Simulation summary

PdH (R3m) by GGA-PBEsol => ω_log 23.0 meV, defect-free London length λL 49 nm, clean-limit coherence length 8 nm, Fermi-surface variation of the superconducting energy gap Δ 35 %, twice the first moment of the Eliashberg function α²F(ω) 1751 meV²
RbCu₃Br₄ (I222) by r2SCAN+rVV10 => frequency of the lowest-lying optic mode at the zone centre 19 cm⁻¹, maximum phonon frequency ω_max at Γ (with NAC) 296 cm⁻¹
GaHf₂SbTe₂ (P-4m2) by r2SCAN+rVV10 => volume per atom 22.4 Å^3/atom
La3Bi2SbTe2 (I4/mmm) by r²SCAN => magnetic moment per atom 0.00 Bohr magnetons per atom
Ti₂Te₃Se₃O₁₆ (R-3) by HSE => volume per atom 14.9 Å^3/atom
Ca₂NI (P6₃/mmc) by the Wannier-Mott model (on r2SCAN's masses and permittivity) => a_exc (Wannier-Mott) 4.7 angstrom, Eb (Wannier-Mott) 0.297 eV
Sn₂SeBr₂ (R-3m) by r2SCAN+rVV10 (remark: without LO-TO splitting) => highest phonon wavenumber at q = 0 (without LO–TO splitting) 164 cm⁻¹
KBaBi (P-62m) by r2SCAN+rVV10 => volume per atom 44.3 Å^3/atom